Computed values

| crystal | symmetry | case | functional | remark | result | experiment |
|---|---|---|---|---|---|---|
| MoWTe4 | Pmn2_1, #31 | free-standing 2D crystal, 2 layers | PBE+D3(BJ) | - | cleavage energy E_cl 0.60 J/m2 | - |
| NbWS4 | P-6m2 | - | PBE+rVV10L | - | DOS within ~0.4 eV of E_F 0.362 states/eV per atom | - |
| Ga4Te3Se | P3m1, #156 | neutral gallium antisite on the tellurium site (site 2 of 3), 32-atom cell | LAK | doubtful: the moment doesn't fit the electron count, so bands are partly filled on this k-mesh | net μ_spin per cell 0.778 μB; highest spin magnetic moment among all atomic sites 0.153 μB | - |
| TiNbBa2O6 | P4/mmm, #123 | antimony-for-titanium substitution, 1 in 4 | GGA-PBEsol | - | substitutional energy 6.36 eV | - |
| Sn2Au (111) | Fm-3m, #225 | 15.3 Å film | GGA-PBE | doubtful: it includes the strain energy of another functional's geometry | surface energy per unit area 0.35 J/m2 | - |
| SiS2-type beryllium dibromide | - | neutral beryllium monovacancy, 30-atom cell, Be-rich | r²SCAN+D3(BJ) | - | formation energy E_f 5.12 eV | - |
| cubic boron monophosphide | - | - | LDA | - | mean high-frequency relative permittivity 9.161; orientationally averaged refractive index in the long-wavelength limit 3.027; Δn (n_e − n_o) 0.000 | electronic permittivity = 8.2 (zinc-blende), refractive index = 3.1 (at 589 nm) |
| SnPdCu2 | P2_1/m, #11 | - | r²SCAN | - | DOS within ~0.2 eV of E_F 0.340 states/eV per atom | - |
| Ga3AlN4 | Cm | (010) surface, 7.9 Å film | LDA | - | computed bandgap energy 1.94 eV | Al0.25Ga0.75N (alloy): optical gap = 4.2 eV (film, nanostructure, 10 K, approximate absorption edge, waveguide layer in GaN quantum dot heterostructure, photoluminescence excitation) |
| B2 MoW (110) | Pm-3m, #221 | 8.9 Å film | GGA-PBEsol | - | work function φ 4.80 eV | - |
| In3Ga3P4As2 | P3m1 | S substituting for As (next to 4 In), 1 in 6 | GGA-PBE | - | substitutional energy -0.23 eV | - |
| tetragonal zirconium trialuminide (100) | - | 6.0 Å film | LDA | - | work function φ 4.46 eV | ZrAl3 (phase not stated): work function = 3.31 eV (1400 K, approximate) |
| Mg2SiGeO6 | Cm, #8 | neutral fluorine interstitial defect, 30-atom cell | GGA-PBEsol | - | maximum host-atom displacement 1.179 Å | - |
| aluminium arsenide | - | thin (10-10)-oriented layer, about 14 Å thick, with Sb for the outermost As | r²SCAN+rVV10 | - | EA 3.77 eV | - |
| SnPtS2Se2 | C2/m | sheet, 2 layers | rev-vdW-DF2 | - | ionization potential 5.98 eV | - |
| Li2TiF6 | P42/mnm | - | GGA-PBEsol | - | formation energy per atom -3.32 eV per atom | - |
| C15 CaIr2 | Fd-3m | Pt substituting for Ir, 1 in 16 | GGA-PBEsol | - | DOS within ~0.4 eV of E_F 0.836 states/eV per atom | - |
| HfSnO4 | Cmmm | (100) surface, 6.7 Å film | LDA | - | computed E_g^dir 1.873 eV | - |
| Mo3WSTe7 | P3m1, #156 | neutral molybdenum monovacancy (site 3 of 3), 36-atom cell | rev-vdW-DF2 | - | mean outward relaxation of the nearest neighbours around the defect -0.082 Å; maximum host-atom displacement 0.103 Å | - |
| NbTi3N4 | P4/mmm, #123 | neutral nitrogen monovacancy (next to 4 Nb and 2 Ti), 32-atom cell | r²SCAN | - | DOS within ~0.4 eV of E_F 0.428 states/eV per atom | - |
| Ta2ZrC3 (100) | P2_1/m, #11 | 11.1 Å film | r²SCAN+D3(BJ)-ATM | - | computed bandgap energy 0.00 eV | - |
| BiMg3 (111) | Pm-3m, #221 | 15.8 Å film | GGA-PBEsol | - | work function φ 3.69 eV | - |
| BiAgAsI (11-20) | R3m, #160 | 8.3 Å film | GGA-PBEsol | doubtful: it includes the strain energy of another functional's geometry | surface energy per unit area 0.31 J/m2 | - |
| Ga2InAs3 | I-4m2, #119 | titanium-for-indium substitution, 1 in 5 | GGA-PBEsol | - | cell parameter a 4.058 Å; unit-cell parameter c 17.65 Å; avg. dopant–NN distance (4 neighbors) 2.484 Å; volumetric strain based on volume per atom -1.121 % | - |